C40 niobium disilicide, (0001) face, 6.6 Å thick layer; PBEsol; density of states within about 0.2 eV of the Fermi level 0.887 states/eV per atom
strontium calcium platinum oxide (SrCaPt3O8) (No. 160); SevenNet-0 (machine-learned potential); shear modulus (Hill average) 38.87 GPa; Young's modulus (Hill average) 105.5 GPa; highest zone-centre vibration of the computed cell 582.3 cm⁻¹; energy of mixing from Ca2Pt3O8 and Sr2Pt3O8 in the R-3m structure 3.581 meV/atom; Poisson's ratio (Hill average) 0.357; longitudinal speed of sound in a polycrystal 4.802 km/s
wurtzite magnesium telluride, (11-20) face, 4.6 Å thick layer; LDA; ionization energy 6.13 eV
tantalum molybdenum carbide (TaMoC2) (No. 187), N replacing C, site fraction 1/24; r2SCAN; lattice constant a 2.970 Å; lattice constant c 5.689 Å; mean distance from the doped site to its 6 nearest neighbours 2.229 Å; change in volume per atom -0.244 %
thallium gallium aluminum phosphide (TlGaAlP3) (No. 44), (010) face, 6.0 Å thick layer; HSE06@PBE; electron affinity 4.57 eV
Co-Rh-Ir compound CoRh2Ir (No. 25); PET-OMat-S (machine-learned potential); volume 13.6 Å³/atom
hcp palladium; r2SCAN (remark: doubtful); density of states within about 0.4 eV of the Fermi level 1.621 states/eV per atom
CoPt2NiSi4 (Pm), Cu substituting for Ni, 1 in 4; r2SCAN; substitution energy 1.34 eV
B3PAsSb (No. 156), (11-20) face, 3.4 Å thick layer; LDA; ionization energy 5.58 eV
InBP2 (P-4m2), Sn substituting for In, 1 in 8; r2SCAN (remark: doubtful: it includes the strain energy of another functional's geometry); substitution energy 1.31 eV
YLuO3 (P63/mmc); PBEsol; calculated band gap 3.09 eV
AuAlC2N4 (C2/m), neutral N vacancy (site 1 of 2), 24-atom cell; PBE; mean outward shift of the defect site's first shell of neighbours 0.064 Å; largest shift of a host atom 0.605 Å
Ge2SnN4 (No. 9); PBE; bulk modulus 138 GPa
iron palladium (No. 166), Co replacing Fe, site fraction 1/16; MACE-MPA-0 (machine-learned potential); substitution energy 0.02 eV
barium calcium silicide (BaCaSi4) (No. 20); PBEsol; density of states within about 0.4 eV of the Fermi level 0.234 states/eV per atom
cristobalite-type germanium dioxide (No. 92); r2SCAN (remark: doubtful: it includes the strain energy of another functional's geometry); formation energy -1.77 eV/atom; vs measured: GeO2 (phase not stated): formation enthalpy -538 kJ/mol (298 K)
W2C (Pbcn), neutral C vacancy, 24-atom cell; PBEsol; mean outward shift of the defect site's first shell of neighbours -0.054 Å; largest shift of a host atom 0.061 Å
Zr3C2N (No. 182), (10-10) face, 9.7 Å thick layer; PBEsol; surface energy 2.94 J/m2
In (R-3m), (10-11) surface, 14.4 Å film; PW91 (remark: doubtful: it includes the strain energy of another functional's geometry); surface energy 0.30 J/m2; vs measured: In (I4/mmm): mean surface energy 0.63 J/m² (generally measured just below the melting point)
SnPbGe2Bi4Te10 (P1); PET-OMAD-S (machine-learned potential); formation energy -0.17 eV/atom
rubidium oxide (No. 166), (10-11) face, 18.2 Å thick layer; PBEsol; electron affinity 1.43 eV
Mo2SSeTe2 (No. 156), neutral Se-on-Te antisite defect (site 2 of 2), 24-atom supercell, referenced to the pure elements; PBE+D3(BJ); formation energy -0.68 eV
palladium nickel silicide (PdNi3Si4) (No. 6); MS2 (remark: doubtful: it includes the strain energy of another functional's geometry); formation energy -0.37 eV/atom
titanium vanadium oxide (TiVO4) (No. 65), (100) face, 9.6 Å thick layer; PBEsol; net magnetic moment 0.16 μB/atom
HfZrN2 (Pm), neutral Hf vacancy (site 1 of 3), 24-atom cell, from the pure elements; PBEsol; formation energy 3.12 eV
Sn3Si (P3m1); PBE; volume 32.6 Å³/atom
TbYFe4 (F-43m); PBEsol; lattice constant a 7.094 Å
NiAg (P-6m2), (11-20) surface, 8.1 Å film; PBEsol (remark: doubtful); net magnetic moment 0.19 μB/atom
niobium tungsten carbide (Nb3W3C5) (No. 8); PBEsol; lattice constant a 5.376 Å; lattice constant b 9.330 Å; lattice constant c 5.334 Å; β of the conventional cell 109.9 °
tin hafnium oxide (SnHfO3) (No. 148), two-dimensional structure, 1L nanosheet; LDA; electron affinity 2.19 eV
zinc indium gallium telluride (ZnInGaTe4) (No. 82); PBE; bulk modulus 27 GPa
TaYSe3S3 (No. 6); PBE (remark: doubtful: it includes the strain energy of another functional's geometry); formation energy -0.90 eV/atom